[DFT-HSE06] Al3 Co1 Ni1 Rh1 (P3m1, #156), (112̄0) slab, 8.2 Å thin film: density of electronic states g(E) within roughly 0.2 eV on either side of the Fermi level = 0.293 states/eV per atom, near-EF spin polarization = 17.65 %, largest atomic spin magnetic moment = 1.647 Bohr magnetons
[DFT-PBEsol] Al2 In1 N6 Sc3 (Cm, #8), neutral In-on-Al antisite (5-fold site), 36-atom supercell, referenced to the pure elements: defect formation enthalpy ΔHf = 3.00 eV
[DFT (LDA)] TiRu2Si (Fm-3m): density of electronic states g(E) within roughly 0.4 eV on either side of the Fermi level = 0.070 states/eV per atom
[DFT-HSE06] Ir1 Mo1 Si1 (Pnma, #62), Al-for-Si substitution, 1 of 8 replaced: density of electronic states g(E) within roughly 0.4 eV on either side of the Fermi level = 0.349 states/eV per atom
[PET-OMat-S (machine-learned potential)] As1 Bi1 La2 (R3̄m, #166): volume per atom = 33.1 Å^3/atom
[r2SCAN+rVV10] Ge6 Se8 Sn1 (R3̄, #148), two-dimensional (2D) nanosheet, layer count 1: average electron effective mass = 0.38 mₑ
[DFT-r2SCAN] ZrTe (P-6m2), V substituting for Zr, 1 in 18 (remark: doubtful): substitution energy E_sub = 2.13 eV
[DFT-PBEsol] In2 Pt1 (I4/mcm, #140), (101) slab, 6.4 Å thin film: vacuum work function = 4.40 eV
[DFT-r2SCAN] C-type Gd₂O₃, P-for-O substitution, 1 of 24 replaced: substitution energy E_sub = 6.87 eV
[HSE03] HfTaSi (P4/mbm): density of electronic states g(E) within roughly 0.4 eV on either side of the Fermi level = 0.425 states/eV per atom
[PBEsol+DMFT] Se8 Sn2 Ti1 V1 (P1, #1): maximum dynamically screened moment of a d shell in the paramagnetic state = 0.786 Bohr magnetons, largest equal-time local magnetic moment of any d shell = 1.956 Bohr magnetons
[DFT-PBEsol] ilmenite-type ZnSnO₃, P-for-Zn substitution, doped with 25% phosphorus: net magnetic moment of the simulation cell (spin only) = 0.967 Bohr magnetons, largest atomic spin magnetic moment = 0.152 Bohr magnetons
[r2SCAN+SOC] Ag1 Y5 (P4/mmm, #123), Zr-for-Y substitution (site 1 of 3), 1 of 20 replaced: density of electronic states g(E) within roughly 0.4 eV on either side of the Fermi level = 1.375 states/eV per atom
[DFT-r2SCAN] C2 Nb1 Ta1 Ti2 (P3m1, #156): lattice constant a = 3.088 Å, c lattice constant = 19.72 Å
[DFT-r2SCAN] Mg9 Sr1 Y2 (R3̄m, #166), neutral vacancy on the Y sublattice, 48-atom simulation cell: mean outward relaxation of the nearest neighbours around the defect = 0.039 Å, maximum host-atom displacement = 0.063 Å
[DFT (LDA)] Au1 Nb1 Pt1 (Cmcm, #63), (001) slab, 9.2 Å thin film: density of electronic states g(E) within roughly 0.2 eV on either side of the Fermi level = 0.898 states/eV per atom
[DFT-PBEsol] Ir2 Ti3 Zn3 (P6̄2m, #189), (101̄0) slab, 6.0 Å thin film: γ_surf = 2.42 J m-2
[DFT-r2SCAN] H1 I1 Na2 S1 (P2₁/m, #11), neutral vacancy on the Na sublattice (7-fold site), 40-atom supercell, referenced to the pure elements: defect formation enthalpy ΔHf = 3.92 eV
[DFT-HSE06] Cu2 Mg1 S1 Se3 Si1 (Cm, #8): volume per atom = 21.3 Å^3/atom
[DFT-r2SCAN] Mo6 Nb2 W1 (C2/m, #12), (100) slab, 12.1 Å thin film: average nearest-neighbor distance = 2.637 Å, z_max − z_min of the slab's atomic positions = 11.08 Å, shortest interatomic distance = 2.502 Å
[DFT (LDA)] Bi1 Sb1 Sn1 Zn1, (112̄0)-oriented slab, ca. 9 Å thick, in the ordered crystal's own setting, outermost Bi sites occupied by P: electron affinity χ = 4.54 eV
[MACE-MPA-0 (machine-learned potential)] Pd2 Sn3 Y3 (P6̄2m, #189): elastic constant C44 = 41.00 GPa, isotropic Poisson ratio (VRH) = 0.347, polycrystalline longitudinal sound velocity = 3.750 km s⁻¹, polycrystalline shear wave velocity = 1.815 km s⁻¹, Debye temperature from elastic wave velocities = 210.3 K
[DFT-PBEsol] Hf1 N1 (P6₃/mmc, #194), C-for-N substitution, 1 of 16 replaced: density of electronic states g(E) within roughly 0.4 eV on either side of the Fermi level = 0.188 states/eV per atom
[PBEsol+DMFT] TiPtS2Te2 (P1): maximum dynamically screened moment of a d shell in the paramagnetic state = 0.006 Bohr magnetons, largest equal-time local magnetic moment of any d shell = 1.507 Bohr magnetons, QP mass enhancement = 1.015